{"formula": "initially clean W(110) with 14.2 O atoms added per nm²", "case": "recoil ejection of O from the surface, O recoil perpendicular to and away from the surface, outermost site, 3 O–W surface bonds, cell area 0.85 nm², 0 K", "xc": "r2SCAN", "mean O-W bond length between it and the substrate before the kick [Å]": 2.05, "initial Bader charge of the O recoil atom [e]": -0.96, "average Bader charge on the bonded W neighbours prior to recoil [e]": 0.93}